Simulation summary

PBE0@PBE predicts that rhombohedral NaSr3BiO6 (space group R-3c) (uniaxial strain ∥ [1-100]: -1.2%) has a computed bandgap energy of 4.01 eV.
HSE gives monoclinic ordered Ge0.125Si0.875 (space group Pm) a computed bandgap energy of 0.89 eV.
GGA-PBEsol gives hexagonal Sc2AgSiN4 (space group P-6m2) a computed bandgap energy of 0.00 eV.
PBE0@PBE predicts that monoclinic ordered CsO3I0.5Br0.5 (space group Cm) has a computed bandgap energy of 5.18 eV.
GGA-PBEsol predicts that Ge13Si3 (space group Cm) has a computed bandgap energy of 0.00 eV.
mBJ predicts that rhombohedral ordered CdSn0.5Ge0.5O3 (space group R3) has a computed bandgap energy of 3.08 eV.
PBE+D3(BJ) gives phenacite-type Ge3N4 a computed bandgap energy of 1.87 eV.
GGA-PBE predicts that α-Sn (uniaxial strain ∥ [111]: +3%) has a computed bandgap energy of 0.00 eV. When unstrained Sn (α (gray tin), Fd-3m) is measured, the band gap is 0.0 eV (zero-gap).